DFT results

magnesium–strontium neutral-atom pair in isolation, head-on approach along the lowest potential curve found, at the stated c.m. energy / scalar-relativistic MP2 (remark: not checked against measurements) / minimum internuclear distance at a collision energy of 1 eV 2.841 Å / minimum internuclear distance at a collision energy of 3 eV 2.376 Å / minimum internuclear distance at a collision energy of 100 eV 0.997 Å / minimum internuclear distance at a collision energy of 300 eV 0.717 Å / minimum internuclear distance at a collision energy of 1000 eV 0.4927 Å / minimum internuclear distance at a collision energy of 3000 eV 0.3207 Å